(11-20)-oriented hexagonal ordered Ta0.5Nb0.5N surface (P-6m2), film thickness 4.4 Å by r2SCAN → average distance from each atom to its closest neighbor 2.100 Å, film thickness measured between the outermost atomic centers 2.795 Å, minimum interatomic distance 2.037 Å
(110)-oriented monoclinic Fe3Ni8 surface (C2/m), film thickness 9.5 Å by r2SCAN → average distance from each atom to its closest neighbor 2.413 Å, film thickness measured between the outermost atomic centers 8.977 Å, minimum interatomic distance 2.358 Å